Simulation summary

PtS2 (platinum disulphide), 2D slab, ε_biax = +2% in plane; DFT (r2SCAN); ionization potential 6.62 eV